DFT results

crystal & theory & spin magnetic moment of Ti [μB] & spin magnetic moment of Ni [μB] \\
\hline
η-Ti₄Ni₂O & MS2 & 0.30 & 0.27 \\